DFT results

## amorphous InGaZnO4, O atom (bonded to 1 Ga and 2 Zn; 3.86 Å from the defect) at an O vacancy holding one H (charge +1; as H on metal; the missing O was bonded to 2 Ga and 1 Zn; nearest metals Ga at 1.9 Å, Zn at 2.4 Å, Ga at 2.9 Å, Ga at 3.0 Å and In at 3.5 Å)
DFT-r2SCAN results
remark: such values missed their lab check; a learned potential made the glass
C_Q(¹⁷O): 5.38 MHz
EFG asymmetry parameter η: 0.52